First-principles data

Crystal & Space group & Theory & Remark & Result \\
\hline
Be2Sn2As3P & C2 & a model fitted to full electron-phonon transport (PBEsol, on bands fitted to HSE06's, with spin-orbit coupling) & not converged & maximum p-type power factor (direction-averaged, from a model fitted to full matrix elements) 19 μW/(cm K²) \\
ScCrTeO$_{6}$ & P-31c & HSE06 & - & calculated electronic band gap 4.1 eV \\
A15 V$_{3}$Sb(111) surface & - & r2SCAN & - & surface energy per unit area 2.3 J/m^2 \\
CaGe(PO$_{4}$)$_{2}$ & C2/c & r2SCAN & - & ΔH$_{f}$ -2.5 eV/atom \\